Q: What does r²SCAN give for Sr2CoF6 in Cmce, no. 64?
A: The maximum spin magnetic moment on a single atom is 2.730 μ_B.

Task: estimate the vdW-DF2 result for La2FeAlO6 in Fm-3m, no. 225.
Answer: maximum spin magnetic moment on a single atom 3.911 μ_B

Q: What does LDA+U give for AsVO4 in Cmcm, no. 63?
A: The maximum spin magnetic moment on a single atom is 1.879 μ_B.

Task: estimate the r²SCAN result for Co2VAsO7 in Cm, no. 8.
Answer: maximum spin magnetic moment on a single atom 2.690 μ_B

Task: estimate the PBE+U result for Ca2MnF6 in Cmce.
Answer: maximum spin magnetic moment on a single atom 4.650 μ_B

Task: estimate the PBE result for Rb4FeSbCl12 in P4/mmm, no. 123 (-1% biaxial strain parallel to (001)).
Answer: maximum spin magnetic moment on a single atom 3.871 μ_B, strain energy per atom 0.483 meV/atom and average in-plane stress (tensile positive) -0.164 GPa

Q: What does PBE+U give for CoZnOS in P3m1?
A: The maximum spin magnetic moment on a single atom is 2.588 μ_B.

Q: What does r²SCAN give for calcium pyrovanadate (Ca2V2O7) in P-1, no. 2?
A: The maximum spin magnetic moment on a single atom is 0.000 μ_B.